DFT results

- SrTiO3 in non-crystalline form, reaction Sr-O + H2 → Sr-H + H-O of one molecule with one Sr-O bond, one 2.48-Å bond chosen as typical, the Sr under attack bonded to 6 O, the departing O to 1 Ti and 3 Sr at 99°, 110° and 149° to that bond, molecule next to it, not yet reacted: r2SCAN+rVV10 (remark: a learned potential made the glass; other bonds change too) distance from the attacked Sr to the leaving O 2.50 Å, distance from the attacked Sr to the molecule's attacking H 2.79 Å, distance from the molecule's attacking H to the transferred H 0.75 Å, distance from the leaving O to the transferred H 3.12 Å